Calculations on an O dangling bond (backed by one Si) near the interface of SiO2 on the polar faces of 4H-SiC (3.3 Å into the amorphous SiO2 from interface 1, the Si face, (0001), of 4H-SiC against SiO2, total charge +1, reaction: O-H + H in a bond of the channel → bare O + H2) with HISS (remark: one path at one site in one model; the bonds that change differ from those named; an end point may not be fully relaxed; the path dips below its start; not checked against measurements) yield an energy of the initial state relative to the neutral dangling bond alone, H2 in the gas phase and a hole at the valence-band edge of 4H-SiC of -3.70 eV.